At the RPBE on r2SCAN geometries level, Na solute in cubic trimolybdenum silicide (Mo₃Si) in Pm3̄n (rich limits set by the pure elements or spontaneous vacancies, ignoring other compounds) (remark: not checked against measurements) shows a Q_int (equilibrium, Mo-rich, from the most stable site) of 6.50 eV and a Q_int (equilibrium, Si-rich, from the most stable site) of 6.91 eV.
According to DFT (r2SCAN), polar orthorhombic (Pca21) ZrO₂ with Lu on 6.25% of the cation sites and compensating vacancies on 1.56% of the O sites ((001) film at -2% biaxial strain, one quasi-random Zr30Lu2O63 cell, lowest unconstrained path found for polarization reversal in 32 formula units) (remark: not checked against measurements) has an energy barrier to polarisation reversal, ΔEb of 26.2 meV per formula unit.
At the r2SCAN with HSE06 band edges level, Ba on Zn's site in MgZn7Se8 in F-43m (an ordered alloy, on the 4b site with 4 Se neighbours at a mean 2.47 Å) shows a most positive thermodynamically stable charge state of 1 e and a lowest stable defect charge state of 0.00 e.
At the r2SCAN molecular dynamics level, one impact of a neutral 25 eV Ar atom on bare Si(111), with adatoms and rest atoms (2×2) (incident along the normal, on a line that passes 1.28 Å from Si 1.3 Å below the top and 1.35 Å from Si 1.8 Å below the top, slab at 0 K, depths below the host's highest atom, negative above it) (remark: one trajectory, not a mean) shows a ΔE_pot at 34.5 fs of 10.18 eV, a ΔE_pot at 45 fs of 9.28 eV, a ΔE_pot at 87.2 fs of 17.12 eV, a ΔE_pot at 165.2 fs of 14.18 eV, a ΔE_pot at 237.2 fs of 12.56 eV and a ΔE_pot at 288.2 fs of 11.21 eV.